Calculated properties

HSE06@PBE run on WMoS4 (Pmmn), sheet, 2 layers finished: ionization energy = 5.56 eV
MACE-MPA-0 (machine-learned potential) run on CoCu₄ (C2/m) finished: lowest ω_opt(Γ) (< 0 if imaginary) = 118.4 cm-1
PBEsol+D3(BJ) run on Mg2BrCl3 (C2/m) finished: calculated direct gap Eg,dir = 5.018 eV
DFT-PBEsol run on LaZnSbO (P4/nmm), (100) slab, 6.3 Å slab finished: ionization energy = 2.90 eV
DFT-PBE run on InGaAl₂Sb₄ (I4̄2m) finished: density ρ = 4.803 g/cm3, ⟨dNN⟩ = 2.708 angstrom, cell length a = 6.315 angstrom, cell parameter along the c axis = 12.58 angstrom, average bond length from In to its 4 closest atoms = 2.840 angstrom, average bond length from Ga to its 4 closest atoms = 2.685 angstrom
DFT-PBE run on In₃Al₃As₂PBi₃ (Cm) finished: calculated band gap = 0.00 eV
DFT-PBE run on Bi₂AlFeO₆ (R3), Sc_Fe, substituted fraction x = 1/4 (remark: not the ground state; doubtful: it includes the strain energy of another functional's geometry) finished: energy of substitution = -5.73 eV
PBE+D3 run on InGaAsSb (Cm) (remark: doubtful: it includes the strain energy of another functional's geometry) finished: E_form = -0.16 eV atom⁻¹